DFT results

Crystal	Space group	Case	Functional	Remark	Result
Al$_{4}$InP$_{4}$As	R3m	-	PET-OMat-S (machine-learned potential)	without LO-TO splitting	highest-frequency Γ mode without LO–TO splitting 448 cm-1
C$_{8}$H$_{8}$OS$_{2}$	P$\bar{1}$	(001)-plane biaxial strain: +1%	rVV10	-	computed energy gap 1.94 eV
PbSrBa$_{2}$Te$_{4}$	P2/m	-	DFT-r2SCAN	-	heat of formation -1.68 eV/atom
C6H18B3Cl6N3Pb3	R3c	-	HSE06+D3(BJ)	-	elastic tensor component C$_{33}$ 15.56 GPa; elastic tensor component C$_{44}$ 4.59 GPa; Hill-averaged Poisson ratio 0.275
Zn3SiO2F6	P-3m1	-	SCAN+rVV10	-	computed energy gap 3.79 eV
Mg4Hg3Se3Te4	R3m	-	PET-OMAD-S (machine-learned potential)	without LO-TO splitting	highest-frequency Γ mode without LO–TO splitting 278 cm-1
AgScSe$_{2}$	C2/m	-	optB86b-vdW	doubtful: it includes the strain energy of another functional's geometry	relative energy vs. the P3m1 polymorph -4.82 meV/atom
Sr2SnGeP4	I-4	-	DFT-PBEsol	-	lowest optical phonon frequency at Γ (imaginary shown as negative) 56.65 cm-1